We ran LAK on r2SCAN geometries on a Zn atom (bonded to 5 O; 3.25 Å from the defect) at an O vacancy holding two H (charge +2; as one H on metal and a hydroxyl; the missing O was bonded to 2 Ga and 2 Zn; nearest metals Ga at 1.8 Å, Ga at 1.9 Å, Zn at 2.6 Å, Zn at 3.4 Å and Zn at 3.6 Å) in reduced-density amorphous InGaZnO<sub>4</sub> (ρ = 5.24 g cm⁻³) (remark: such values missed their lab check; a learned potential made the glass; includes a lasting rearrangement of the glass) and found that its nuclear quadrupole coupling constant C_Q of ⁶⁷Zn is 9.0 MHz.